{"compound": "LiPt", "space_group": "P-6m2", "method": "r²SCAN+rVV10", "net moment [μB/atom]": 0.00}
{"compound": "NaAcS2", "space_group": "R-3m", "method": "r²SCAN", "net moment [μB/atom]": 0.00}
{"compound": "NdNa₃Br₆", "space_group": "R3̄, no. 148", "method": "r²SCAN+rVV10", "remark": "4f moments left out", "net moment [μB/atom]": 0.00}
{"compound": "Pd₄YAs₂", "space_group": "P4₂/mnm, no. 136", "method": "r²SCAN", "net moment [μB/atom]": 0.00}
{"compound": "Pt₅Mg₃", "space_group": "Cmmm, no. 65", "method": "r²SCAN", "net moment [μB/atom]": 0.00}
{"compound": "ScTiNi2Sn2", "space_group": "R3m", "method": "r²SCAN", "net moment [μB/atom]": 0.00}
{"compound": "NbTa₃B", "space_group": "Cmcm, no. 63", "method": "r²SCAN+rVV10", "net moment [μB/atom]": 0.00}
{"compound": "Ba6Ni5O15", "space_group": "R32", "method": "r²SCAN", "remark": "the magnetic order is undecided", "net moment [μB/atom]": 0.08}
{"compound": "2H-copper(I) chromite", "method": "r²SCAN+U", "net moment [μB/atom]": 0.00}
{"compound": "Cu4O3", "space_group": "I41/amd", "method": "r²SCAN+U", "net moment [μB/atom]": 0.00}
{"compound": "PrPS", "space_group": "Pnma", "method": "r²SCAN+rVV10", "remark": "4f moments left out", "net moment [μB/atom]": 0.00}
{"compound": "Au₄Se₅S", "space_group": "Pmmn, no. 59", "method": "r²SCAN", "net moment [μB/atom]": 0.00}